DFT results

r2SCAN+rVV10 gives the reaction O-H* + O-Ti(OEt)3* → (O)2Ti(OEt)2* + EtOH (later ligand exchange; following O-H* + Ti(OEt)4 → O-Ti(OEt)3* + EtOH; the grafted Ti is bonded to one O of the surface) on a-SiO2 surface with an areal OH density of 4.1 × 10¹⁴ cm⁻² (cell area 1.45 nm²) (remark: one patch of a glass that a learned potential made) a ZPE correction to Ea of -0.09 eV.